Crystal & Space group & System & Theory & Density of states within about 0.4 eV of the Fermi level [states/eV per atom] \\
\hline
C$_{4}$Hf$_{2}$N$_{4}$TiZr$_{5}$ & C2/m & - & hybrid DFT (HSE06) & 0.250 \\
La2AlSi & Pmc21 & neutral La vacancy (15-fold site), 32-atom cell & DFT (LDA) & 0.903 \\